DFT results

tetragonal copper(II) selenide [No. 129], +2.4% (001) biaxial strain, out-of-plane dimension fixed by PBE+D3(BJ) → mean distance to the nearest neighbour 2.433 Å, shortest distance from Cu to its first shell of neighbours 2.433 Å, longest distance from Cu to its first shell of neighbours 2.686 Å
Nb2CAl [P63/mmc], on the lattice of Nb2CSn by r2SCAN meta-GGA → mean distance to the nearest neighbour 2.407 Å, mean distance from the Al site to its 12 nearest neighbours 3.100 Å